{"compound": "(100) Rh2O3(II)-type indium oxide surface", "system": "11.9 Å slab", "method": "vdW-DF-C09", "remark": "doubtful: it includes the strain energy of another functional's geometry", "surface formation energy [J/m²]": 1.46}
{"compound": "Hf4CN3", "space_group": "Cmmm", "method": "PBEsol", "cell parameter a [Å]": 6.384, "unit-cell edge length b [Å]": 9.046, "unit-cell parameter c [Å]": 3.200}
{"compound": "Ge2SeTe", "space_group": "Pmc21", "method": "HSE06@PBE", "calculated band gap [eV]": 0.99}
{"compound": "Sn5GeN8", "space_group": "Pm", "method": "r2SCAN", "average distance from Ge to its 4 nearest neighbors [Å]": 1.895, "average distance from Sn to its 4 nearest neighbors [Å]": 2.033}
{"compound": "Al2GaPAs2", "space_group": "P3m1", "system": "neutral gallium vacancy defect (Vac_Ga), 24-atom supercell, referenced to the pure elements", "method": "PBEsol", "remark": "doubtful", "E_form [eV]": 3.31}
{"compound": "Al2GaYN4", "space_group": "P-42m", "system": "neutral yttrium vacancy defect (Vac_Y), 32 atoms per supercell", "method": "MS2", "net μ_spin per cell [μ_B]": 3, "max. atomic spin moment ms [μ_B]": 0.246}
{"compound": "Sc2GaAlO6", "space_group": "R3", "system": "neutral O vacancy (site 2 of 2), 40-atom cell", "method": "r2SCAN", "average outward breathing displacement of the defect's nearest neighbours [Å]": -0.006, "maximum change in position of a host atom [Å]": 0.215}
{"compound": "(100) AlAg3 surface", "space_group": "Pmmn", "system": "9.2 Å slab", "method": "EAM (force field)", "surface formation energy [J/m²]": 0.94}